| crystal | theory | hole mass (harmonic mean over directions) [m_e] | measured |
|---|---|---|---|
| B1 PbS | GGA-PBEsol | 0.135 | hole mass = 0.1 m_e |